Computed values

| Crystal | Symmetry | Method | Volume [Å3/atom] |
|---|---|---|---|
| cubic FeMoTi2 | Fm-3m | r2SCAN | 14.6 |
| Zr6Ta5C10O2 | P-3m1 | r2SCAN | 12.1 |